Computed values

When Al2 O1 Sc6 (space group Fm-3m) is calculated with SevenNet-0 (machine-learned potential), the ΔEf is -0.99 eV atom⁻¹.
We ran optB88-vdW on O6 Ti2 V1 (space group Pnnm) (remark: doubtful: it includes the strain energy of another functional's geometry) and found that its ΔEf is -3.10 eV atom⁻¹.
We ran r²SCAN on Co3 Fe1 Ni3 (space group P6_3/m) and found that its ΔEf is -0.07 eV atom⁻¹.
We ran HSE06 on Ga1 N1 Ti2 (space group R3m) (remark: doubtful: it includes the strain energy of another functional's geometry) and found that its ΔEf is -1.27 eV atom⁻¹.
We ran r²SCAN on Al1 Co1 Cu3 (space group I4mm) and found that its ΔEf is 0.00 eV atom⁻¹.
We ran WC on K2Na2OBr2 (space group I4/mmm) and found that its ΔEf is -1.45 eV atom⁻¹.
We ran HSE06 on BaSr3O8 (space group Fmmm) and found that its ΔEf is -1.95 eV atom⁻¹.
We ran r2SCAN+SOC on Ag8 Al1 (space group I4/mmm) and found that its ΔEf is -0.02 eV atom⁻¹.